Calculated properties

Calculations on PdAu2InSb2 (space group P-4m2) with HSE06 (remark: doubtful: it includes the strain energy of another functional's geometry) yield a ΔH_f of -0.09 eV/atom.
With PBEsol, we obtain for Ag3SnF7 (space group Cm) a V/N of 14.2 Å³ per atom.